First-principles data

At the PBEsol level, lithium gallium vanadium nitride (LiGa2VN4) (space group I-42m) shows an average volume per atom of 11.1 Å³ per atom.
At the r²SCAN level, PaRhGa2 (space group Cmcm) shows an average volume per atom of 18.0 Å³ per atom.
According to vdW-DF3-opt2, rock salt thorium monocarbide has an average volume per atom of 18.9 Å³ per atom.
According to r2SCAN+rVV10, barium copper bismuth arsenide (BaCuBiAs) (space group I4/mmm) has an average volume per atom of 27.2 Å³ per atom.